## Ca2Pd6As3 (calcium palladium arsenide) [P-62m]
DFT-r2SCAN results
incompressibility: 107 GPa

## ZnGe2F6 [C2/c]
r2SCAN+rVV10 results
mean Zn Bader volume: 9.0 Å^3
mean Ge Bader volume: 22.7 Å^3
mean F Bader volume: 14.9 Å^3

## silicon dichloride [C2/c]
r2SCAN+rVV10 results
nearest-neighbour Si–Cl distance: 2.04 Å

## C36H30As2N2O4Pd [P-1]
r2SCAN+rVV10 results
formation enthalpy: 0.00 eV/atom

## As1 Se2 Te1 Y4 [P2/m]
r2SCAN+rVV10 results
mean energy of the filled tellurium 5s states measured from the Fermi level: -12.91 eV
number of 5p electrons per tellurium atom in filled states: 4.5
mean energy of the filled tellurium 5p states measured from the Fermi level: -4.50 eV
number of 4p electrons per selenium atom in filled states: 4.6
mean energy of the filled selenium 4p states measured from the Fermi level: -5.11 eV

## C9H13CuN4S4 [P-1]
r2SCAN+rVV10 results
V_zz(Cu): -5.96 ×10²¹ V/m²
EFG asymmetry parameter η at the Cu site: 0.30
abs(C_Q) for Cu: 31.7 MHz
position of the highest-frequency peak in the copper NQR spectrum: 16.1 MHz

## Ba3GdTiS6 [R-3c]
r2SCAN+rVV10 results
cell volume per atom: 25.8 Å³/atom

## Na2BaSnTe4 (sodium barium tin telluride) [I-42m]
r2SCAN+rVV10 results
calculated lowest direct bandgap: 0.74 eV
calculated band gap with SOC: 0.75 eV

## As1 P3 Sc8 Te4 [R-3m]
DFT-r2SCAN results
cell volume per atom: 22.2 Å³/atom

## Ag1 B2 O6 Sr2 [C2/m]
r2SCAN shifted to the HSE06 gap results
refractive index for 589 nm light polarised at an angle of 9° to the a-axis: 1.79
RI at 589 nm (close to the ab-plane normal): 2.10
RI at 589 nm (along b): 10.72

## KGdAuSe3 [Cmcm]
r2SCAN+rVV10 results
magnetic moment per atom: 1.09 μ_B/atom

## La-Co-Ga compound LaCo2Ga2 [I4/mmm]
DFT-r2SCAN results
abs(C_Q) for Co: 7.62 MHz
position of the highest-frequency peak in the cobalt NQR spectrum: 1.63 MHz
V_zz(Ga): 4.42 ×10²¹ V/m²
EFG asymmetry parameter η at the Ga site: 0.00
abs(C_Q) for Ga: 18.3 MHz
position of the highest-frequency peak in the gallium NQR spectrum: 9.14 MHz

## Sr-Ca-Rh compound Sr3CaRh [C2/m]
DFT-r2SCAN results
shear modulus of elasticity: 12.3 GPa
Young's modulus: 30.6 GPa
Poisson's ratio σ: 0.25
calculated density: 3.36 g/cm³
K: 19.7 GPa
universal anisotropy index (5G_V/G_R + K_V/K_R − 6): 0.18

## Mg-Ag-Zn compound MgAg5Zn4 [P4/mmm]
DFT-r2SCAN results
average imaginary part of the interband relative permittivity (800–2500 nm): 9.8

## Nb-Pt-Ga compound Nb2PtGa [P4/mmm]
DFT-r2SCAN results
CIELAB lightness L*: 82
CIELAB a* (+ red, − green): -1
colour coordinate b*: 3
CIELAB chroma C*: 3

## Sr-Pd-Bi compound SrPdBi2 [P4/nmm]
r2SCAN+rVV10 results
daylight transmittance of a 10 nm film: 54 %
hyperbolic bandwidth: 0.00 eV
average imaginary part of the interband relative permittivity (800–2500 nm): 27